Q: What does DFT-PBEsol give for the (010) surface of monoclinic yttrium orthoniobate (5.5 Å film)?
A: The electron affinity is 3.08 eV.

Task: estimate the DFT-PBEsol result for a neutral Li vacancy (site 2 of 2) in Li2TaNbO6 (space group R3) (40-atom cell).
Answer: mean outward shift of the defect site's first shell of neighbours 0.104 Å and largest shift of a host atom 0.129 Å

Q: What does DFT-PBEsol give for the neutral Al vacancy (site 4 of 4) in InAl2N3 (space group P3m1, no. 156) (36-atom cell) (remark: doubtful: the moment doesn't fit the electron count, so bands are partly filled on this k-mesh)?
A: The net spin moment of the cell is 2.75 μB and the largest spin moment on one atom is 0.419 μB.

Task: estimate the HSE06@PBE result for the (010) surface of Ge5Si (space group Imm2) (6.0 Å film, hydrogen-capped).
Answer: electron affinity 3.06 eV

Q: What does PET-OMAD-S+D3(BJ) (machine-learned potential) give for the (100) surface of Al3PSb2 (space group Imm2) (10.5 Å film)?
A: The surface energy is 0.93 J/m².

Task: estimate the DFT-PBE result for the (110) surface of ordered Hf0.5Ti0.5GeSi (space group F222, no. 22) (4.3 Å film).
Answer: density of states within about 0.2 eV of the Fermi level 0.454 states/eV per atom

Task: estimate the DFT-PBE result for the neutral W vacancy in tetragonal tungstia (space group P4/nmm, no. 129) (32-atom cell, W-rich).
Answer: formation energy 18.35 eV

Q: What does HSE06@PBE give for ordered Cd0.5Zn0.5Te (space group R3m, no. 160)?
A: The calculated band gap is 1.33 eV.

Task: estimate the revTPSS result for Ga substituting for Si in AlTaCSi (space group R3m, no. 160) (1 in 7).
Answer: density of states within about 0.4 eV of the Fermi level 0.277 states/eV per atom

Task: estimate the DFT-PBEsol result for Sb substituting for Ge in ordered Si0.875Ge0.125 (space group P-43m, no. 215) (1 in 4) (remark: doubtful).
Answer: net spin moment of the cell 0.187 μB and largest spin moment on one atom 0.004 μB

Q: What does DFT-r2SCAN give for Na2LiN3O6 (space group Imm2, no. 44)?
A: The mean electron effective mass is 3.83 electron masses.

Task: estimate the DFT-PBE result for the (110) surface of AgCuZn2 (space group P4/mmm, no. 123) (4.3 Å film).
Answer: work function 4.29 eV

Task: estimate the DFT-r2SCAN result for Ta substituting for vanadium in cubic vanadium(IV) carbide (1 in 16).
Answer: lattice constant a 4.175 Å, mean distance from the doped site to its 6 nearest neighbours 2.136 Å and change in volume per atom 1.918 %

Q: What does DFT-r2SCAN give for the (11-20) surface of ordered In0.5Ga0.5N (space group R-3m, no. 166) (9.4 Å film)?
A: The surface energy is 1.58 J/m².

Task: estimate the SevenNet-0+D3(BJ) (machine-learned potential) result for CdHg5Se3S3 (space group Pm).
Answer: formation energy -0.26 eV per atom

Task: estimate the WC result for N substituting for O (next to 1 Mg and 3 Zn) in ordered Mg0.5Zn0.5O (space group Pmn21, no. 31) (under +1% of biaxial strain in the (001) plane ({100} on the underlying tetragonal axes), 25% N) (remark: doubtful: the moment doesn't fit the electron count, so bands are partly filled on this k-mesh).
Answer: calculated widest gap near the Fermi level 1.296 eV and calculated gap between filled and empty levels 0.000 eV
Measurements on Mg0.5Zn0.5O (alloy) find a band gap of 4.5 eV (film, metastable solid solution).